Calculated properties

Crystal	Symmetry	Case	Theory	Result
(100) monoclinic Ni₇Si₃ surface	C2/m	t_film = 11.9 Å	PET-OMat-S (machine-learned potential)	surface energy 2.00 J/m²
rhombohedral HfW₂C₂	R3̄m	substitutional Si on the C site (Si_C), 1/14 substitution	hybrid DFT (HSE06)	density of states within about 0.4 eV of the Fermi level 0.338 states/eV per atom